First-principles data

Within rev-vdW-DF2, Ni substituting for one Ti atom at a depth of 1.8 Å in Si-terminated C54 TiSi2(111) (indices refer to a cell with a < b < c) (remark: this method missed its lab check on pure metals; the clean surface is partly reconstructed) is found to have a substitutional defect formation energy E_f (μ_Ni from ferromagnetic bulk Ni, μ_Ti from bulk Ti) of 1.64 eV and a ΔE_seg (this site minus the equivalent site at 4.7 Å depth) of -0.40 eV. F in place of one Mo atom in the top plane of the Mo(100) surface (F relaxes off the site) was studied in BEEF-vdW on rescaled rev-vdW-DF2 geometries (remark: the same calculation in rev-vdW-DF2 missed its lab check on pure metals; metastable, as the impurity lies lower away from the site), where its formation energy of substitutional F on the Mo site relative to HF(g) − 1/2 H2(g) and Mo(s) equals -0.45 eV and its ΔE_seg (this site minus the equivalent site at 4.6 Å depth) equals -4.65 eV. Cu substituting for one Al atom at a depth of 2.2 Å in Al/Rh-terminated RhAl(110) was studied in r2SCAN+rVV10 on rescaled rev-vdW-DF2 geometries (remark: the same calculation in rev-vdW-DF2 missed its lab check on pure metals; run without spin, though it may be magnetic), where its ΔE_sub (Cu from Cu(s), Al to Al(s)) equals 2.17 eV and its ΔE_seg (this site minus the equivalent site at 4.3 Å depth) equals 0.21 eV. Ge substituting for one Al atom at a depth of 4.9 Å in Al/Sc-terminated Al3Sc(111) was studied in r2SCAN+rVV10 on rescaled rev-vdW-DF2 geometries (remark: the same calculation in rev-vdW-DF2 missed its lab check on pure metals), where its ΔE_sub (Ge from Ge(s), Al to Al(s)) equals 0.04 eV. Cu in place of one Si atom 0.6 Å below the Si-terminated hexagonal MoSi2(10-11) surface was studied in RPBE on rescaled rev-vdW-DF2 geometries (remark: the same calculation in rev-vdW-DF2 missed its lab check on pure metals), where its ΔE_sub (Cu from Cu(s), Si to Si(s)) equals 0.80 eV and its ΔE_seg (this site minus the equivalent site at 4.5 Å depth) equals -0.33 eV. Rh in place of one Al atom in the top plane of the Al/Ir-terminated IrAl(110) surface was studied in BEEF-vdW on rescaled rev-vdW-DF2 geometries (remark: the same calculation in rev-vdW-DF2 missed its lab check on pure metals), where its ΔE_sub (Rh from Rh(s), Al to Al(s)) equals 2.47 eV and its ΔE_seg (this site minus the equivalent site at 4.4 Å depth) equals -0.84 eV. Within BEEF-vdW on rescaled rev-vdW-DF2 geometries, silicon replacing one tantalum atom 3.7 Å below the nitrogen-terminated (10-11) face of ε-phase TaN (remark: the same calculation in rev-vdW-DF2 missed its lab check on pure metals; metastable, as a structure with a displaced host atom lies lower) is found to have a ΔE_sub (Si from Si(s), Ta to Ta(s)) of 4.43 eV. stepped Rh(211) with one Rh atom at a depth of 4.5 Å replaced by Ge was studied in BEEF-vdW on rescaled rev-vdW-DF2 geometries (remark: the same calculation in rev-vdW-DF2 missed its lab check on pure metals), where its ΔE_sub (Ge from Ge(s), Rh to Rh(s)) equals -0.61 eV. Within BEEF-vdW on rescaled rev-vdW-DF2 geometries, O in place of one Cu atom in the top plane of the Cu(111) surface (O relaxes off the site) (remark: the same calculation in rev-vdW-DF2 missed its lab check on pure metals) is found to have a ΔE for host + H2O(g) → host with O replacing one Cu + H2(g) + Cu(s) of 1.67 eV and a ΔE_seg (this site minus the equivalent site at 4.1 Å depth) of -0.88 eV. Within BEEF-vdW on rescaled rev-vdW-DF2 geometries, Ni in place of one Pt atom 1.0 Å below the Si-terminated PtSi(011) surface (axes b < a < c) (remark: the same calculation in rev-vdW-DF2 missed its lab check on pure metals) is found to have a substitutional defect formation energy E_f (μ_Ni from ferromagnetic bulk Ni, μ_Pt from bulk Pt) of 0.51 eV and a ΔE_seg (this site minus the equivalent site at 4.0 Å depth) of 0.23 eV. Within r2SCAN+rVV10 on rescaled rev-vdW-DF2 geometries, Hf in place of one Si atom 6.1 Å below the Si-terminated CoSi2(111) surface (remark: the same calculation in rev-vdW-DF2 missed its lab check on pure metals; the thin clean slab is slightly more stable with its upper planes slid) is found to have a ΔE_sub (Hf from Hf(s), Si to Si(s)) of 0.60 eV. Within rev-vdW-DF2, Ge in place of one Si atom 2.1 Å below the Ru/Si-terminated CsCl-type RuSi(110) surface (remark: this method missed its lab check on pure metals) is found to have a ΔE_sub (Ge from Ge(s), Si to Si(s)) of 0.99 eV and a ΔE_seg (this site minus the equivalent site at 4.2 Å depth) of 0.08 eV. Within rev-vdW-DF2, Ti substituting for one Co atom at a depth of 4.3 Å in Co/Si-terminated CoSi(100) (remark: this method missed its lab check on pure metals; the clean slab may be magnetic) is found to have a substitution energy of Ti for Co relative to solid Ti and ferromagnetic bulk Co of 1.40 eV. Within r2SCAN+rVV10 on rescaled rev-vdW-DF2 geometries, a single nickel atom substituted into the tantalum lattice 2.2 Å beneath the (110) face (remark: the same calculation in rev-vdW-DF2 missed its lab check on pure metals) is found to have a substitutional defect formation energy E_f (μ_Ni from ferromagnetic bulk Ni, μ_Ta from bulk Ta) of 0.45 eV and a ΔE_seg (this site minus the equivalent site at 4.6 Å depth) of 0.34 eV. Ag in place of one Si atom 1.9 Å below the Si-terminated NbSi2(10-12) surface was studied in r2SCAN+rVV10 on rescaled rev-vdW-DF2 geometries (remark: the same calculation in rev-vdW-DF2 missed its lab check on pure metals), where its ΔE_sub (Ag from Ag(s), Si to Si(s)) equals 2.65 eV and its ΔE_seg (this site minus the equivalent site at 4.1 Å depth) equals 0.04 eV. Ag in place of one Ta atom 4.0 Å below the Al-terminated Al3Ta(110) surface was studied in r2SCAN+rVV10 on rescaled rev-vdW-DF2 geometries (remark: the same calculation in rev-vdW-DF2 missed its lab check on pure metals), where its ΔE_sub (Ag from Ag(s), Ta to Ta(s)) equals 2.03 eV. W on Ta's site in amorphous Ru37Ta37N26 (mean over sites) was studied in r2SCAN (remark: not checked against measurements; a learned potential made the glass; only 2 sites gave a value), where its E_f of the substitutional defect relative to bulk W and bulk Ta equals 1.43 eV. Ag in place of one W atom 1.5 Å below the W(100) surface was studied in RPBE on rescaled rev-vdW-DF2 geometries (remark: the same calculation in rev-vdW-DF2 missed its lab check on pure metals), where its ΔE_sub (Ag from Ag(s), W to W(s)) equals 1.95 eV and its ΔE_seg (this site minus the equivalent site at 4.6 Å depth) equals -0.71 eV. Within BEEF-vdW on rescaled rev-vdW-DF2 geometries, the Br_Ni defect at a site 4.0 Å under the (111) surface of ferromagnetically ordered Ni (remark: the same calculation in rev-vdW-DF2 missed its lab check on pure metals) is found to have a substitution energy with Br referenced to HBr(g) − ½ H2(g) and Ni to ferromagnetic bulk Ni of 2.91 eV. Within r2SCAN+rVV10 on rescaled rev-vdW-DF2 geometries, O in place of one Ni atom 2.1 Å below the Al/Ni-terminated NiAl(110) surface (O relaxes off the site) (remark: the same calculation in rev-vdW-DF2 missed its lab check on pure metals; metastable, as the impurity lies lower away from the site) is found to have a formation energy of substitutional O from gaseous H2O, yielding H2 gas and ferromagnetic bulk Ni of 1.27 eV and a ΔE_seg (this site minus the equivalent site at 4.2 Å depth) of 0.02 eV. Within r2SCAN+rVV10 on rescaled rev-vdW-DF2 geometries, Sb_Cu in CuAl2(001) (θ phase, Al-terminated, site depth 3.5 Å) (remark: the same calculation in rev-vdW-DF2 missed its lab check on pure metals) is found to have a reaction energy of Sb-for-Cu substitution by SbH3 gas, with 3/2 H2(g) and solid Cu as by-products of 1.33 eV. Within r2SCAN+rVV10 on rescaled rev-vdW-DF2 geometries, Pt in place of one Co atom in the top plane of the ferromagnetic Co(0001) surface (remark: the same calculation in rev-vdW-DF2 missed its lab check on pure metals) is found to have a substitution energy of Pt for Co relative to solid Pt and ferromagnetic bulk Co of -0.81 eV and a ΔE_seg (this site minus the equivalent site at 4.0 Å depth) of -0.62 eV. a single palladium atom substituted into the ruthenium lattice 2.1 Å beneath the (0001) face was studied in BEEF-vdW on rescaled rev-vdW-DF2 geometries (remark: the same calculation in rev-vdW-DF2 missed its lab check on pure metals), where its ΔE_sub (Pd from Pd(s), Ru to Ru(s)) equals 0.81 eV and its ΔE_seg (this site minus the equivalent site at 4.2 Å depth) equals 0.30 eV. Within RPBE on rescaled rev-vdW-DF2 geometries, one gallium atom incorporated on the silicon sublattice of NiSi at 0.3 Å below the Ni/Si-terminated (111) face (indexed with b < a < c) (remark: the same calculation in rev-vdW-DF2 missed its lab check on pure metals) is found to have a reaction energy of Ga-for-Si substitution by GaH3 gas, with 3/2 H2(g) and solid Si as by-products of -1.34 eV and a ΔE_seg (this site minus the equivalent site at 4.9 Å depth) of -0.44 eV.